Computed values

Compound & Space group & Case & Method & Result \\
\hline
VZnGa$_{2}$ & - & (100)-oriented film, about 9 Å thick & HSE & calculated band-gap energy 0.00 eV \\
Pt$_{7}$Pd$_{2}$ & P$\bar{3}$1m & - & GGA-PBEsol & wavenumber of the lowest-lying optical phonon at the Brillouin zone centre (negative if imaginary) 73.61 cm-1 \\
NaAlSe2 & I4/mcm & (100) surface, 3.8 Å film & r²SCAN+D3(BJ)-ATM & VBM depth below vacuum 6.20 eV \\
In$_{3}$PAs$_{2}$ & P2$_{1}$ & $\mathrm{Mg_{In}}$ center (site 2 of 3), 1 in 12 & GGA-PBEsol & substitution energy E$_{sub}$ 0.00 eV \\
Mo3Ni & Pm-3n & neutral Mo vacancy, 32-atom cell, Mo-rich & r²SCAN & E$_{form}$ 2.70 eV \\
PbSn$_{2}$SSe$_{2}$ (110) & I4/mmm & 11.8 Å film & GGA-PBEsol & mean nearest-neighbor separation 2.732 Å; extent of the slab's atomic coordinates along the surface normal 8.790 Å; min. internuclear distance 2.715 Å \\
La$_{4}$PtSeS$_{2}$ & P2/m & $\mathrm{Br_{S}}$ center (site 1 of 2), 1 in 8 & SCAN+rVV10 & density of states within about 0.4 eV of the Fermi energy 0.637 states/eV per atom \\
MgHfAs2 & R-3m & (11-20) surface, 7.6 Å film & SevenNet-l3i5 (machine-learned potential) & surface formation energy 0.88 J/m² \\
double perovskite Sr$_{2}$CoOsO$_{6}$ & I4/m & - & r²SCAN & magnetic moment per atom 0.52 μB/atom \\
WMoS3Se & Pm & - & rev-vdW-DF2 & cell volume per atom 18.5 Å³/atom \\
CoPt$_{2}$ (110) & I4/mmm & 9.6 Å film & GGA-PBEsol & magnetic moment per atom 0.88 μB/atom \\
elpasolite-type K$_{2}$LiFeF$_{6}$ & Fm$\bar{3}$m & $\mathrm{F_{i}}^{0}$ center, 30-atom cell & r²SCAN & calculated widest gap in the density of states around E$_{F}$ 1.038 eV; calculated energy of the lowest unoccupied state relative to the highest occupied state 0.159 eV \\
Cs$_{2}$HgF$_{6}$ & Fm$\bar{3}$m & $\mathrm{Cs_{i}}^{0}$ center, 36-atom cell & r²SCAN & density of states within about 0.4 eV of the Fermi energy 0.554 states/eV per atom \\
CaScPt$_{2}$Ga$_{2}$ (11$\bar{2}$0) & P$\bar{3}$m1 & 8.7 Å film & r²SCAN & mean nearest-neighbor separation 2.632 Å; extent of the slab's atomic coordinates along the surface normal 6.809 Å; min. internuclear distance 2.463 Å \\
ordered Mg$_{0.25}$Zn$_{0.75}$S$_{0.75}$Se$_{0.25}$ (11$\bar{2}$0) & P3m1 & 3.9 Å film & GGA-PBEsol & calculated band-gap energy 3.01 eV \\
Ga$_{2}$SiSe & I$\bar{4}$2d & - & HSE & cell volume per atom 23.4 Å³/atom \\